First-principles data

formula & case & theory & remark & result \\
\hline
(2×2)-O/Ru(0001) (0.25 ML, hcp hollow) & C atom (bonded to 3 H and C; one of 3 alike) of intact adsorbed (2,4-dimethylpentadienyl)(ethylcyclopentadienyl)ruthenium, coverage = 0.99/nm2 & r2SCAN ΔSCF on r2SCAN+rVV10 geometries & not checked against measurements & initial-state part of the C 1s shift (relative to C bonded to 3 H and C in gaseous Ru(EtCp)(dmpd), 1.51 Å from its heavy neighbour, after adding the adsorbate-free surface's work function) 1.48 eV \\
pristine TiN (100) facet & C atom (bonded to 3 H and Si; one of 3 alike) of intact adsorbed SiHMe3, coverage = 0.86/nm2 & r2SCAN ΔSCF on r2SCAN+rVV10 geometries & not checked against measurements & initial-state part of the C 1s shift (relative to C bonded to 3 H and Si in gaseous SiHMe3, after adding the adsorbate-free surface's work function) 0.60 eV \\